{"compound": "Li2Te", "space_group": "P63/mmc, #194", "method": "r2SCAN", "net moment [μB per atom]": 0.00}
{"compound": "HgP", "space_group": "C2/m, #12", "method": "r2SCAN", "net moment [μB per atom]": 0.00}
{"compound": "cryolite-type Na3CuF6", "method": "r²SCAN+U", "remark": "the magnetic order is undecided", "net moment [μB per atom]": 0.20}
{"compound": "TiVO3", "space_group": "R-3, #148", "method": "HSE06", "net moment [μB per atom]": 0.00}
{"compound": "Li6O(AsO4)Cl", "space_group": "F-43m, #216", "method": "r2SCAN", "net moment [μB per atom]": 0.00}
{"compound": "Sr3CrS5", "space_group": "P63/mcm, #193", "method": "r2SCAN", "net moment [μB per atom]": 0.00}
{"compound": "GeSi7", "space_group": "P-43m", "method": "HSE06", "net moment [μB per atom]": 0.00}
{"compound": "Mg5Pd", "space_group": "P-62m, #189", "method": "r2SCAN", "net moment [μB per atom]": 0.00}